formula & symmetry & case & method & remark & result \\
\hline
LiGdHg30Se8S24 & Cm & - & r2SCAN+rVV10 & - & formation energy from the elements -0.30 eV/atom \\
Ag₇Ga₆Te₁₃(001) slab & C2 & - & r2SCAN & - & COOH adsorption energy (r2SCAN) -0.03 eV; HCOO adsorption energy (r2SCAN) -0.78 eV; adsorption energy of COOH relative to that of HCOO at the r²SCAN level 0.75 eV \\
CdSc₂Te₄(111) slab & Fd3̄m & - & r2SCAN+rVV10 & - & surface energy σ 0.62 J/m² \\
AlB2-type NbB2 & P6/mmm & - & RPA on RPBE's orbitals, for r2SCAN's lowest face & - & E_surf (RPA) 2.14 J/m² \\
Hg₃CrO₅ & P3 & - & r2SCAN & - & formation energy from the elements -0.98 eV/atom \\
La₈Ga₁₆O₃₅Se & C2/m & - & r2SCANh & - & net spin moment 0.00 Bohr magnetons per atom \\
Ca7Cu16NiO32 & P2 & - & HSEsol & - & theoretical energy gap 2.20 eV \\
Er₂RhSi₃ & Fmmm & neutral Er vacancy, Er-rich conditions & r2SCAN+rVV10 & - & E_f 4.67 eV \\
Ru2Ga2Al & I4/mmm & - & r2SCAN & - & mass density 8.94 g cm⁻³; energy of cohesion 4.87 eV/atom; density of states at the Fermi level 0.342 per eV per atom \\
NiGa₂(332) slab & Im3̄m & spin-paired calculation & r2SCAN & - & surface energy σ 1.18 J/m² \\
TeSeO₄(102) slab & P2₁ & - & r2SCAN+rVV10 & - & surface energy σ 0.49 J/m² \\
Pd₃Zn₂₃ & Pm & - & r2SCAN & - & net spin moment 0.00 Bohr magnetons per atom \\
RbLiO & Pnma & - & derived from HSE06, and from the study of self-trapping (r2SCAN, with the carrier's self-interaction removed) & - & theoretical Eg − STH level depth 2.25 eV \\
KCdAs & Pnma & - & r2SCAN+rVV10 & - & mass density 4.95 g cm⁻³; energy above the lowest-energy combination of other phases 14 meV/atom; energy of cohesion 2.31 eV/atom \\
Ca₁₂Hf₅GeO₂₄(131̄) slab & P2/m & - & r2SCAN & - & surface energy σ 1.10 J/m² \\
PdTi7Si16O46(O2) & P2 & - & r2SCANh & the magnetic order is undecided & net spin moment 0.03 Bohr magnetons per atom \\
Fe2CoSn & Cmcm & (110) surface, slab: large & r2SCAN & - & H adsorption energy (r2SCAN) -0.55 eV; S adsorption energy (r2SCAN) -1.79 eV; E_ads(H) − E_ads(S) (r2SCAN) 1.24 eV \\
Cs₈Fe₈SnSi₁₅O₄₈ & P1 & - & r2SCAN+U & - & mass density 3.47 g cm⁻³; energy above the lowest-energy combination of other phases 22 meV/atom \\
FeGa(102) slab & Pnma & - & r2SCAN & - & E_vac − EF 4.36 eV \\
Sc2CuS & Cmcm & - & r2SCAN+rVV10 & - & net spin moment 0.00 Bohr magnetons per atom \\
KSc₃In₂Se₆ & Cmcm & - & r2SCAN+rVV10 & - & formation energy from the elements -1.54 eV/atom \\
KBa₂NiCl₃ & P4/mmm & neutral Cl vacancy, Cl-rich conditions & r2SCAN+rVV10 & - & E_f 4.32 eV \\
Hf₂₄Os₃₀Ga₁₁ & I4/m & - & r2SCAN & - & K0 232 GPa \\
Ba₃Si₄Te & I4/mcm & - & HSE06 with spin-orbit coupling & - & theoretical energy gap 1.28 eV \\